compound; system; functional; remark; classical electron capture barrier at charge +3 from the configuration coordinate diagram [eV]; Marcus barrier for electron capture in charge state +3 [eV]
monoclinic hafnium dioxide; Moᵢ, net spin 1 μB at charge +3 and 2 μB at charge +2, in a metastable form at charge +2; r2SCAN meta-GGA; "a lower electronic state was found; such barriers missed their lab check, and real ones can be far lower"; 0.42; 0.12